{"formula": "rhombohedral La2CoAlO6", "sg": "R-3", "xc": "r2SCAN+U", "formation energy [eV per atom]": -3.13}
{"formula": "orthorhombic PrBS3", "sg": "Pna21", "xc": "PBE", "remark": "4f levels left out", "theoretical least direct gap [eV]": 2.43}
{"formula": "orthorhombic Li2VN2", "sg": "Ibam", "xc": "r²SCAN", "volume [Å³ per atom]": 10.7}
{"formula": "orthorhombic K2CoO2", "sg": "Cmcm", "xc": "a learned potential, on a structure that the potential relaxed and DFT didn't", "volume by a learned potential, on a structure that it relaxed and DFT didn't [Å³ per atom]": 17.86, "formation energy by a learned potential, on a structure that it relaxed and DFT didn't [eV per atom]": -1.252, "energy above rivals by a learned potential, on a structure that it relaxed and DFT didn't [meV per atom]": 137}